r2SCAN+rVV10 predicts that trihydrido(trimethylamine)aluminium adsorbed on a full inhibitor layer of aniline (bound by aniline → C6H6N* + ½ H2; 1.9 per nm²) on bare Ru(0001) (1.57 nm² cell) has a d_min(Al_molecule–Ru_surface) of 2.40 Å, a precursor Al height above the top non-hydrogen atom of the undisturbed layer of -0.3 Å and a net molecular charge in the adsorbed state (Bader partitioning) of 0.71 e.